{"formula": "diamond cubic Si", "sg": "Fd-3m", "case": "interstitial Fe next to interstitial H, charge +1, spin 1, about Cs symmetry, nucleus: Si with 1 H at 1.64 Å, 4 Si at 2.36 to 2.55 Å and 1 Fe at 2.44 Å, 2.44 Å from the atom with the most spin", "xc": "DD-PBE0 on HSE06 geometries", "integrated spin magnetization in the atom's Voronoi volume [electrons]": -0.036}
{"formula": "4H-SiC", "sg": "P63mc", "case": "interstitial H next to interstitial H, 4H polytype, charge -1, spin 1/2, about C1 symmetry, nucleus: Si with 4 C at 1.88 to 1.89 Å, 3.95 Å from the atom with the most spin", "xc": "r²SCAN on HSE06 geometries", "remark": "this charge is never the stable one", "integrated spin magnetization in the atom's Voronoi volume [electrons]": 0.018}